DFT results

HSE06 hybrid DFT predicts that Zn3HgSSe2Te (Pmm2) has an alloy formation enthalpy from the Pmm2 parent compounds Hg₄SSe₂Te and Zn₄SSe₂Te of 11.97 meV atom⁻¹.